| Compound | Symmetry | Case | Theory | Remark | ΔE_f [eV/atom] | lab value |
|---|---|---|---|---|---|---|
| hexagonal BN | - | - | PET-MAD-S 1.6 (machine-learned potential) | doubtful: it includes the strain energy of another functional's geometry | -1.40 | formation enthalpy -60.7 kcal/mol (hexagonal, 298 K, combustion calorimetry) |
| VNbTi2Se8 | No. 47 | - | r2SCAN meta-GGA | doubtful: it includes the strain energy of another functional's geometry | -0.96 | - |
| AlInCu2O4 | No. 10 | - | SevenNet-l3i5+D3(BJ) (machine-learned potential) | - | -1.56 | - |
| NaYIr5Ag5 | Cmm2 | - | PET-MAD-S 1.6 (machine-learned potential) | - | 0.15 | - |
| MnSi | No. 194 | starting prototype: NiAs | optB88-vdW | doubtful: it includes the strain energy of another functional's geometry | -0.22 | MnSi (P213): formation enthalpy -60.7 kJ/mol (298 K) |
| RuTiPb2O6 | No. 25 | - | r2SCAN meta-GGA | doubtful: it includes the strain energy of another functional's geometry | -1.87 | - |
| Sn2Ni3Sb2 | No. 8 | - | PET-OMat-S (machine-learned potential) | - | -0.21 | - |
| Y2CdP2Br2 | R3m | - | DFT-LDA | - | -1.26 | - |
| Ag4ClI3 | P3m1 | - | PET-MAD-S 1.6+D3(BJ) (machine-learned potential) | - | -0.46 | - |
| Al3GaSe6 | R3 | - | MACE-MPA-0+D3(BJ) (machine-learned potential) | - | -0.73 | - |
| RbKAl2Cl8 | Cmmm | - | SevenNet-0 (machine-learned potential) | - | -1.69 | - |
| ordered Mg0.4Zn0.6O | No. 160 | - | DFT (PBEsol) | - | -1.97 | - |
| ordered Sn0.125Si0.375Ge0.5 | No. 156 | - | DFT (PBE) | - | 0.07 | - |
| In2ZnS4 | No. 39 | - | PET-OMat-S (machine-learned potential) | - | -0.63 | - |
| Sb2GeO5 | No. 44 | - | MACE-MPA-0 (machine-learned potential) | doubtful: it includes the strain energy of another functional's geometry | -1.07 | - |
| ZrCl3 | No. 193 | - | DFT (PBE) | doubtful: it includes the strain energy of another functional's geometry | -1.79 | ZrCl3 (trigonal, P-3m1): formation enthalpy -1.851 eV/atom (298 K) |
| TiZrSr2O6 | No. 99 | - | DFT (PBE) | - | -3.19 | - |
| Fe2BaSe4 | No. 182 | - | DFT (PBEsol) | - | -0.64 | - |
| ZnPbSeTe | No. 160 | - | PBE+D3(BJ) | - | -0.24 | - |
| Sr2N | No. 166 | - | DFT (PBE) | - | -0.56 | - |
| GaMn5CrGe | No. 38 | - | DFT (PBEsol) | doubtful | -0.06 | - |
| TiMoN2 | No. 187 | - | r2SCAN meta-GGA | - | -1.11 | - |
| ordered Pt2Ge0.75Si0.25 | No. 187 | - | r2SCAN meta-GGA | - | -0.29 | - |
| 21R-SiC | - | - | DFT-LDA | - | -0.28 | SiC (β, cubic, F-43m): formation enthalpy -65.3 kJ/mol (298 K) |
| Sn2SrNaO6 | No. 65 | - | r2SCAN meta-GGA | - | -1.98 | - |
| SnCu2O4 | No. 227 | - | SevenNet-l3i5 (machine-learned potential) | - | -0.83 | - |
| Hf2S2SeTe | No. 156 | - | DFT (PBE) | doubtful: it includes the strain energy of another functional's geometry | -1.23 | - |
| Y3C2I | No. 164 | - | DFT (PBEsol) | - | -0.75 | - |
| AlGaSc2N4 | No. 139 | - | DFT (PBEsol) | - | -1.34 | - |
| Ca2Y2CBi2 | No. 187 | - | PET-MAD-S 1.6 (machine-learned potential) | - | -0.52 | - |
| ZnSnS2 | No. 160 | - | rev-vdW-DF2 | - | -0.56 | - |
| Al2LuBO6 | No. 155 | - | MACE-MPA-0 (machine-learned potential) | - | -2.81 | - |